- gas-phase reaction La(acnac)3 → La(acnac)2 + acnac, acnac: 4-methylamino-3-penten-2-onato: PBE0-D3(BJ) La-N distance to the leaving ligand in the reactant 2.594 Å, La-O distance to the leaving ligand in the reactant 2.344 Å, total Wiberg-Mayer bond order to the leaving ligand 0.92, Bader charge on the leaving ligand in the reactant -0.76 e, electronic dissociation energy to unrelaxed fragments 548 kJ/mol
- pair of neutral Tc and Sb atoms in vacuum, lowest-energy state found, with respect to the isolated atoms: scalar-relativistic CCSD(T) (remark: not checked against measurements; less sure, as one determinant describes the pair poorly) interaction energy (1.4 Å apart) 48.17 eV, interaction energy (1.5 Å apart) 31.54 eV
- GaN(0001), with OH on three in four of the top Ga atoms and H2O on the rest, after replacing 8.6 OH per nm² by Cl, 1.05 nm² cell: r²SCAN+rVV10 (remark: a rebuilt layer, which a real surface needn't reach; the polar slab has an unscreened field; the starting surface has a lower form) mean Bader charge (added Cl bonded to 1 Ga) -0.59 e, mean Cl-Ga bond length (added Cl bonded to 1 Ga) 2.163 Å
- bare Mo(110), reaction [CH3O3S]* + Mo(CO)6 → [CH3O3S]Mo(CO)5* + CO at a full inhibitor layer of methanesulfonic acid (bound by MeSO3H → CH3SO3* + ½ H2; 5.9 per nm²), less one molecule per cell,, 1.54 nm² cell, gas at 10 Pa: transition-state theory on optB88-vdW//r²SCAN+rVV10 (remark: not checked against measurements; the reference layer relaxed to a lower form; with estimated vibrations) Arrhenius activation energy of the reaction from the adsorbed state (250 °C) 0.98 eV, log10 of the rate constant of the reaction from the adsorbed state in s⁻¹ (250 °C) -0.5, log10 of the reverse rate constant in s⁻¹ (250 °C) 8.8, log10 of the reaction probability per collision (250 °C) -12.2
- Si2H6 adspecies on the Si termination of TaSi2(10-12): rev-vdW-DF2 (remark: this method missed its lab check; an adsorbate has partly split) adsorption energy (negative if bound) -1.41 eV, formation energy (against SiH4(g) and H2(g)) -1.30 eV
- PH2 adspecies on the Si termination of CoSi2(111): rev-vdW-DF2 (remark: this method missed its lab check) formation energy (against PH3(g) and H2(g)) -1.05 eV
- amorphous Al2O3 film surface with an areal OH density of 7.2/nm², isopropoxodimethylaluminium adsorbed on a full inhibitor layer of bis(dimethylamino)dimethylsilane (bound by SiMe2(NMe2)2 + H* → SiC4H12N* + C2H7N; 1.8 per nm²), 1.11 nm² supercell: transition-state theory on optB88-vdW//r²SCAN+rVV10 (remark: not checked against measurements; one patch of a glass that a learned potential made; the slab has a lower form; with estimated vibrations) Arrhenius activation energy of molecular desorption (250 °C) 1.96 eV, log10 of the rate constant of molecular desorption in s⁻¹ (150 °C) -1.9, log10 of the rate constant of molecular desorption in s⁻¹ (250 °C) 2.5, log10 of the rate constant of molecular desorption in s⁻¹ (350 °C) 5.6
- O_i in a-In-Ga-O (In:Ga = 1:1), at a site where it rests at charge 0 as a peroxide ion, with O bonded to In at 2.24 Å, In at 2.39 Å, In at 2.63 Å, and O bonded to In at 2.13 Å, In at 2.17 Å, Ga at 2.34 Å, Fermi level at the conduction band minimum, against ½O2: DD-PBE0 (remark: a learned potential made the glass; not checked against measurements, and a related check on crystals missed; a single hole may be bound too weakly; one site in one model; a lower form of another sort isn't counted) formation energy (charge -1) 0.05 eV
- Si40O70 model of amorphous SiOₓ with x = 1.75, one Ar atom, lowest-energy interstitial site of one cell, centre 3.25 Å from the nearest pristine host atom, shortest contact with the host Ar···O 3.28 Å: PBE0-D3(BJ) on r²SCAN+rVV10 geometries (remark: not checked against measurements; the glass is a bond-switching model) solution energy (from the free gas, negative if bound) -0.23 eV
- gaseous CH3NHC(CH2)CHC(CH3)NCH3: ωB97M-V//ωB97X-D3(BJ) (remark: not checked against measurements) adiabatic ionization energy (the cation is rearranged) 6.56 eV
- freestanding (001)-oriented rutile TiO2 (P42/mnm) film 10 cation layers thick, 2×2 lateral supercell (A = 84 Å²), top and bottom surfaces each carrying 4 NH3: one-shot HSE06 on r²SCAN+rVV10 orbitals and geometries (remark: not checked against measurements; these methods wrongly put other TiO2 phases below rutile) energy relative to the bulk rutile (P42/mnm) phase and free NH3 at 0 K 150.3 meV per cation
- the aqueous cleavage of the Ge-H bond of GeH(GeH3)2-H (a cluster model of germanium) by OH⁻, 6 further explicit waters, etchant at 1 mol/L, an alternative to the lowest path found, direct path with no adduct: PBE0-D3(BJ)/SMD//B3LYP-D4 (remark: this method missed its lab check; ωB97M-V's barriers for Ge and SiGe are far above those from measured etch rates) Gibbs energy barrier at 25 °C (largest rise from the reactants or any minimum reached first) 126.4 kJ/mol